With r2SCAN, we obtain for Mg3ZnAl3Ge2 [P-62m] a second-order elastic constant C11 of 137 GPa, a second-order elastic constant C12 of 54.1 GPa, a second-order elastic constant C13 of 30.6 GPa, a second-order elastic constant C33 of 145 GPa and a second-order elastic constant C44 of 25.7 GPa.